crystal & case & theory & remark & result \\
\hline
hydroxylated monoclinic HfO2(001), with 7.6 bridging OH per nm² & surface Hf atom (bonded to 6 O, and to F of the adsorbate; 1.2 Å below the adsorbate-free surface's top heavy atom) beside intact adsorbed BF3, coverage 0.95 per nm² & HSE06 ΔSCF on r²SCAN+rVV10 geometries & its lab check passed, but had no case like this; its calibration, in a metal, may not carry over; less sure for a transition metal in a compound & Hf 4f7/2 binding energy (referenced to the vacuum level of the adsorbate-free surface, calibrated to one measured line) 21.88 eV \\
clean Al(111) & Hf atom (bonded to 3 N and 5 C) of intact adsorbed HfCp(NMe2)3, coverage 0.91 per nm² & PBEsol ΔSCF on r²SCAN+rVV10 geometries & its lab check passed, but had no case like this; its calibration, in a metal, may not carry over; the hole is probably overscreened in this small cell; a charge-transfer final state, so the main line may lie higher; less sure for a transition metal in a compound & Hf 4f7/2 BE (vs. E_F, one-point calibration to experiment) 16.20 eV \\
Si₀.₅Ge₀.₅(100)-p(2×2) (clean, asymmetric-dimer model) & Hf atom (in C9H17HfN2; bonded to 2 N and 5 C, and to Ge of the surface) of reacted HfCp(NMe2)3 (split into C9H17HfN2 (on Ge) and C2H6N (on Si)), coverage 0.82 per nm² & PBEsol ΔSCF on r²SCAN+rVV10 geometries & its lab check passed, but had no case like this; one random arrangement of the alloy; its calibration, in a metal, may not carry over; other products may be lower; less sure for a transition metal in a compound & Hf 4f7/2 binding energy (referenced to the vacuum level of the adsorbate-free surface, calibrated to one measured line) 20.18 eV \\